First-principles data

DFT (r2SCAN) gives the InGaAs2(110)/PdIn interface an interfacial energy γ of 0.72 J/m^2.